Calculated properties

[DFT-HSE06] Hf2PtNiSi2 (space group #160): computed minimum direct energy gap = 1.823 eV, reciprocal of the direction-averaged inverse hole effective mass = 0.563 mₑ